DFT results

formula	symmetry	theory	remark	net magnetic moment μ [μ_B/atom]
CaBeGe	P6̄m2, No. 187	DFT-r2SCAN	-	0.00
NdPd₂Sn₂	P4/nmm, No. 129	DFT-r2SCAN	4f moments left out	0.00
Ca3Al2P4	C2/c	r2SCAN+rVV10	-	0.00
diopside-type CaMgGe₂O₆	-	DFT-r2SCAN	-	0.00